Calculated properties

amorphous InGaZnO4, O atom (neighbours In at 2.05 Å (which has 5 O), In at 2.10 Å (5 O), In at 2.15 Å (5 O)), quenched structure 4, no defects, broadening of 1 eV, energy axis shifted so the ZnO peak matches experiment / LAK with a full core hole on r²SCAN geometries (remark: not checked against measurements; a learned potential made the glass) / peak cross-section of the O K-edge absorption (1st of 5 peaks) 1.05 Mb / peak cross-section of the O K-edge absorption (2nd of 5 peaks) 0.71 Mb / peak cross-section of the O K-edge absorption (3rd of 5 peaks) 0.62 Mb / peak cross-section of the O K-edge absorption (4th of 5 peaks) 0.55 Mb / peak cross-section of the O K-edge absorption (5th of 5 peaks) 0.43 Mb
reconstructed C54 TiSi2(001) slab with 7.7 S per nm² adsorbed, reaction 1/2 S2(g) → S(surface), surface unit cell of 1.57 nm² / RPBE//r²SCAN+rVV10 (remark: not checked against measurements; a rebuilt layer, which a real surface needn't reach) / mean reaction energy (from zero up to this coverage) -1.98 eV / mean reaction energy (from 5.1 per nm² up to this coverage) -1.42 eV
MoO(OH)Cl2 on the Mo/Si-terminated (110) surface of tetragonal MoSi2 / r²SCAN+rVV10//rev-vdW-DF2 (remark: the same calculation in rev-vdW-DF2 missed its lab check) / formation energy (against Mo(s), HCl(g), H2O(g) and H2(g)) -4.50 eV
amorphous In-Zn mixed oxide with a molar In-to-Zn ratio of 2:1, O atom (bonded to 3 In; 2.65 Å from the defect) at an O vacancy holding one H (charge +1; as H on metal; the missing O was bonded to 4 In; nearest metals In at 1.9 Å, In at 2.4 Å, In at 2.4 Å, In at 2.8 Å and Zn at 3.5 Å) / r2SCAN (remark: such values missed their lab check; a learned potential made the glass) / quadrupole coupling C_Q of ¹⁷O 4.36 MHz / field-gradient asymmetry η 0.87
P diffusion along the coincidence interface of Mo(001) with TiN(001), near-coincidence 8:9 cell, rotated through 45°, TiN layer under -0.7% and -0.7% in-plane strain / r2SCAN (remark: this method missed its lab check; an idealized interface) / activation energy including any defect formation (along [010]) 3.14 eV / activation energy including any defect formation (along [-100]) 3.14 eV / activation energy in the easiest direction minus the bulk's -0.90 eV / activation energy in the easiest direction minus the bulk's, plus the segregation energy -3.51 eV
one Cr atom on free-standing single-layer trigonal-prismatic (1H) MoS2 with one top-face S vacancy, at 4% biaxial tensile strain / rev-vdW-DF2 on r²SCAN+rVV10 geometries (remark: the same calculation in r2SCAN+rVV10 missed its lab check) / binding energy (at its deepest site, against the free atom, positive if bound) 3.16 eV / energy relative to an adatom on the pristine sheet (at its deepest site) -1.37 eV
bare cubic TaN(100), distorted, O atom (bonded to C, and to Ta of the surface) of intact adsorbed acetone, coverage 0.65 per nm² / PBEsol ΔSCF on r²SCAN+rVV10 geometries (remark: not checked against measurements; the thin slab distorts; the surface is metastable, as it has a lower form; the slab is probably too thin, so it may be 0.4 eV off) / core-level O 1s binding-energy shift (relative to O bonded to C in gaseous acetone, after adding the adsorbate-free surface's work function) -3.63 eV
reaction HOCl + Si(GeH3)4 → HCl + Si(GeH3)3(OGeH3) in aqueous solution, 1 M undissociated species in pure water, implicit solvent only / DLPNO-CCSD(T)/CBS//B3LYP-D4 plus ωB97M-V/SMD solvation (remark: checked against only a few measurements) / Gibbs energy of reaction at 25 °C -314.6 kJ/mol
amorphous In-Ga-Zn oxide (In:Ga:Zn = 1:4:1), Zn atom (bonded to 4 O; 3.77 Å from the defect) at an O vacancy (charge 0; the missing O was bonded to 1 In and 2 Ga; nearest metals Ga at 1.8 Å, In at 1.8 Å, Ga at 2.6 Å, Ga at 3.3 Å and Ga at 3.3 Å) / LAK on r²SCAN geometries (remark: such values missed their lab check; a learned potential made the glass) / quadrupole coupling C_Q of ⁶⁷Zn 26.6 MHz
amorphous In-Zn mixed oxide with a molar In-to-Zn ratio of 5:1, In atom (bonded to 6 O; 3.25 Å from the defect) at an O vacancy holding one H (charge +1; as H on metal; the missing O was bonded to 4 In; nearest metals In at 2.0 Å, In at 2.4 Å, In at 2.5 Å, In at 2.7 Å and Zn at 3.1 Å) / r2SCAN (remark: such values missed their lab check, which had only other elements; a learned potential made the glass) / quadrupole coupling C_Q of ¹¹⁵In -64 MHz / field-gradient asymmetry η 0.76
cleavage of the Ti–O bond of Ti(OH)3–OSi(OH)3, a molecular model of titanium silicate, by HF together with H3O⁺ in water, route starting with metal binding of the new group, in 1 M pre-associated etchant with 3 extra explicit solvent waters / ωB97M-V/C-PCM//B3LYP-D4 (remark: this method missed its lab check; the change with temperature is unreliable; the metal has fewer neighbors than in many solids, so may react far more easily than its film; the metal may hold too few waters; ωB97M-V's barriers on metals are below measured ones; forms with a further bridge, which can be much lower, were left out) / log10 of the Eyring rate per bond in s⁻¹ (80 °C, 1 mol/L of preassociated etchant) 5.7
o-HfO2 (Pca21), point defect C_O, charge +1, at a 4-fold site of O, C1 symmetry, atom: the defect's C, with 1 O and 4 Hf as neighbours / r2SCAN / on-site force constant (stiffest axis, with all other atoms held) 25.3 eV/Å² / on-site force constant (middle axis, with all other atoms held) 17.9 eV/Å² / on-site force constant (softest axis, with all other atoms held) 10.4 eV/Å²
lone W ad-atom directly on AlN(10-10), with no layer in between / rev-vdW-DF2 (remark: the same calculation in r2SCAN+rVV10 missed its lab check on barriers; assumes that the spin changes freely along the path) / hopping diffusion barrier in the second easiest direction 2.501 eV
Ta (Im-3m), kink in a step parallel to the [1-11] direction on the (110) facet, from high-index vicinal planes (13 11 -4) and (11 7 -2), not reconstructed, terraces 9.6 and 9.0 Å across, interkink distances 9.5 and 7.6 Å, average over the step's two kink geometries / LDA on rescaled PBEsol geometries (remark: the same calculation in r2SCAN+rVV10 missed its lab check; not converged with the slab's thickness or the k-mesh) / kink formation energy 176 meV / mean distance between thermal kinks (estimated at 25 °C for independent kinks) 130 nm / mean distance between thermal kinks (estimated at 200 °C for independent kinks) 11 nm / mean distance between thermal kinks (estimated at 400 °C for independent kinks) 3.2 nm
β-Si3N4(0001) with 6.0 NH2 and 6.0 NH per nm², reaction N-Zr(C5H5)(NMe2)2* + NH3 + NH3 → N-Zr(C5H5)(NH2)(NMe2)* + HNMe2 + NH3 (co-reactant's ligand exchange; following N-H* + ZrCp(NMe2)3 → N-Zr(C5H5)(NMe2)2* + HNMe2; the grafted Zr is bonded to one NH of the surface), 1.50 nm² cell / r²SCAN+rVV10 / length of the new Zr-N bond in the product 2.06 Å
Co (P63/mmc), isolated [2-1-10] wire in vacuum, 1.52 nm in diameter,, periodic cell of 43 atoms, current parallel to the wire, at 300 K / RPBE on rescaled PBEsol geometries (remark: not checked against measurements; a lower magnetic state may have been missed) / ballistic conductance (Fermi level shifted by -0.2 eV) 24.9 G₀ / ballistic conductance (Fermi level shifted by -0.1 eV) 26.9 G₀ / ballistic conductance (Fermi level shifted by +0.1 eV) 29.4 G₀ / ballistic conductance (Fermi level shifted by +0.2 eV) 31.1 G₀
carbon-doped cubic BN (space group F-43m), 6.25% N-site substitution, 5.3×10²¹ cm⁻³, without spin-orbit coupling, periodic arrangement of neutral dopant atoms, undoped bulk r2SCAN cell dimensions / LAK on r²SCAN geometries (remark: the same calculation in HSE06 missed its lab check; the mass is rough, as the band is strongly mixed) / optical effective mass of the holes 0.779 m_e / unscreened plasma energy 3.07 eV
otherwise H-covered Si(001)-2×1, with its top layer of Ge, reaction Ga(C2H5)2* → GaH(C2H5)* + C2H4(g) (β-hydride elimination; the group's β H atom goes to the Ga atom that bore the alkyl) at the two atoms of one dimer (Ge-Ga(C2H5)2 and Ge-H), 2.36 nm² cell / HSE06-D3(BJ)//r²SCAN+rVV10 (remark: its k-points omit Γ, so the gap may be too wide) / calculated gap of the thin slab with its surface states (before the step) 2.45 eV / highest occupied level of the slab (before the step, relative to vacuum) -5.31 eV / lowest unoccupied level of the slab (before the step, relative to vacuum) -2.86 eV / calculated gap of the thin slab with its surface states (at the transition state) 2.45 eV / calculated gap of the thin slab with its surface states (after the step, with any gaseous product gone) 2.45 eV / highest occupied level of the slab (after the step, with any gaseous product gone, relative to vacuum) -5.40 eV
a parallel bilayer of CdI2-type PbCl2 midway between AbC AbC and AbC BcA stacking, sites lettered from the bottom, anions in capitals / optB86b-vdW (remark: not checked against measurements) / energy relative to AbC AbC stacking 19.65 meV per unit cell / interlayer spacing between the facing atomic planes 2.905 Å
reaction SiCH3* → CH3* + Si* on Co/Si-terminated CoSi(100) precovered with 6.8 N per nm², 1.17 nm² surface supercell / harmonic transition-state theory on optB88-vdW//rev-vdW-DF2 (remark: the same calculation in rev-vdW-DF2 missed its lab check on clean surfaces' barriers; the surface itself rearranges; the layer rearranges into a lower form than its reference; the layer has a lower arrangement that the search missed; counts from the reactant's rearranged layer; may include a further rebuilding of the surface) / log10 of the forward rate constant in s⁻¹ (200 °C) 1.3 / log10 of the forward rate constant in s⁻¹ (300 °C) 3.3 / log10 of the forward rate constant in s⁻¹ (400 °C) 4.7
clean InAs(110), C atom (in C6H14N; bonded to H, N and 2 C; one of 2 alike) of the adsorbed product of the step SiH3(NiPr2) → SiH3* + NiPr2*, coverage = 0.64/nm2 / r²SCAN ΔSCF on r²SCAN+rVV10 geometries (remark: not checked against measurements; the product may have lower forms) / core-level C 1s binding-energy shift (relative to C bonded to H, N and 2 C in gaseous SiH3(NiPr2)) -1.65 eV / initial-state part of the C 1s shift (relative to C bonded to H, N and 2 C in gaseous SiH3(NiPr2)) -0.20 eV / final-state (screening) part of the C 1s shift (relative to C bonded to H, N and 2 C in gaseous SiH3(NiPr2)) -1.45 eV
amorphous Ga-Zn oxide (Ga:Zn = 5:1), Ga atom (bonded to 5 O; 2.84 Å from the defect) at interstitial H (charge -1; as a hydroxyl; nearest metals Ga at 2.5 Å, Ga at 2.8 Å, Ga at 2.8 Å, Ga at 2.8 Å and Zn at 3.2 Å) / HSE06 on r²SCAN geometries (remark: such values missed their lab check; a learned potential made the glass; metals trap two of the electrons) / quadrupole coupling C_Q of ⁷¹Ga 7.4 MHz
a shorted capacitor of polar (Pca21) Hf0.5Zr0.5O2 (001) between Si-ended CoSi2(001) electrodes, 8 cation planes thick, ordered alloy, fluorite-type CoSi2 strained to fit the film, abrupt single-domain model, polarization counted from cubic fluorite, with 1/2 H added for each outermost cation at its top interface, at the bottom electrode / r²SCAN+rVV10 (remark: this method missed its lab check; the electrode is strained by up to 5.1%; includes any change in the interface's bonding) / change in the electron barrier on polarization switching (pointing away from the electrode minus toward it) -0.06 eV / effective screening length -0.005 Å
Q³ α-cristobalite SiO2(101) surface (4.9 SiOH nm⁻²), band of the O-H stretch of weakly hydrogen-bonded OH bonded to Si (one mode per cell) at the reacting site before the step Si-O-H* + HfCl4 → Si-O-HfCl3* + HCl (earlier: SiCl4 binds at O-H and loses Cl as HCl, then H2O replaces the grafted group's Cl with OH, releasing HCl (three times)), 1.6 nm² supercell / PBEsol (remark: not checked against measurements; rough, from few k-points) / infrared intensity (per cell, summed over both in-plane directions) 310 km/mol
clausthalite (PbSe), point defect W_Pb, chemical potentials referenced to the elemental phases / r²SCAN+rVV10 with HSE06 band edges (remark: not checked against measurements) / formation energy with Fermi level in mid gap 2.68 eV / most stable charge with Fermi level in mid gap 2 e
SiGe:S (F-43m, N_S = 7.3×10²⁰ cm⁻³, 3.12% of Si sites), ordered alloy host, periodically repeated neutral impurities of -43m point symmetry, r2SCAN lattice of the dopant-free host, spin-orbit coupling not included / r2SCAN (remark: not checked against measurements; another form is close in energy, and other methods may prefer it; its carriers are neither clearly free nor bound) / shift of the valence band edge on doping (aligned at the host's cores) -0.103 eV / spectral weight kept by the valence band edge 95 % / share of the valence band edge on S 1.9 %
monoclinic ZrO2 (P21/c), Mn on Zr's site, charge -1, spin 2, about C1 symmetry, nucleus: Mn with 6 O at 1.89 to 2.28 Å, part of the defect and with the most spin / PBEsol on HSE06 geometries (remark: not checked against measurements) / quadrupole coupling eQVzz/h of ⁵⁵Mn -37.6 MHz
amorphous Ga2O3, Ga atom (with a share of the trapped electrons; neighbours O at 1.95, 1.97 and 1.98 Å; nearest metal Ga at 2.47 Å; 2.58 Å from the defect) at interstitial H (charge -1; as a hydroxyl; nearest metals Ga at 2.4 Å, Ga at 2.4 Å, Ga at 2.6 Å, Ga at 2.6 Å and Ga at 2.6 Å) / HSE06 ΔSCF on r²SCAN geometries (remark: not checked against measurements; a learned potential made the glass; metals trap two of the electrons; includes a lasting rearrangement of the glass; without the cell's charged background, about 0.2 eV higher per unit of positive charge) / core-level Ga 2p binding-energy shift (relative to its element's mean in the defect-free film) -0.48 eV
anatase (TiO2), point defect N_O, net magnetization 2 μB (q = +3), 1 μB (q = +2), metastable geometry for q = +3 / r²SCAN + one-dimensional multiphonon theory with HSE06 coupling (remark: one charge is never the lowest (negative U); a lower electronic state was found; one vibration describes it poorly; other routes probably dominate; depends on where the coupling is taken; such values missed their lab check badly, and real capture can be far faster) / direct multiphonon capture cross-section at 300 K (electron capture at charge +3) 6.1e-17 cm²
amorphous In-Zn oxide (In:Zn = 1:2), O atom (bonded to 1 In and 3 Zn; 3.60 Å from the defect) at an O vacancy with one H 2.6 Å away (charge -1; as H on metal; the missing O was bonded to 2 In and 1 Zn; the metals nearest to the vacant site are Zn at 1.7 Å, In at 1.7 Å, In at 1.9 Å, In at 3.2 Å and Zn at 3.7 Å) / r2SCAN (remark: such values missed their lab check; a learned potential made the glass; metals trap two of the electrons, and in HSE06 such forms are almost never as stable as charge +1) / quadrupole coupling C_Q of ¹⁷O 2.33 MHz / field-gradient asymmetry η 0.38
amorphous In-Ga-Zn oxide (In:Ga:Zn = 3:2:1), 36 In atoms, defect-free, quenched sample 3 / r2SCAN (remark: such values missed their lab check, which had only other elements; a learned potential made the glass) / mean size of the quadrupole coupling C_Q of ¹¹⁵In (over all) 188 MHz / mean size of the quadrupole coupling C_Q of ¹¹⁵In (over the 13 bonded to 5 O) 199 MHz / mean size of the quadrupole coupling C_Q of ¹¹⁵In (over the 23 bonded to 6 O) 182 MHz
amorphous Ga-Zn oxide (Ga:Zn = 1:2), O atom (bonded to 1 Ga and 2 Zn; 3.51 Å from the defect) at an O vacancy holding two H (charge +2; as one H on metal and a hydroxyl; the missing O was bonded to 1 Ga and 3 Zn; nearest metals Zn at 1.7 Å, Zn at 2.0 Å, Zn at 2.9 Å, Ga at 3.0 Å and Zn at 3.1 Å) / HSE06 on r²SCAN geometries (remark: such values missed their lab check; a learned potential made the glass; includes a lasting rearrangement of the glass) / quadrupole coupling C_Q of ¹⁷O 5.71 MHz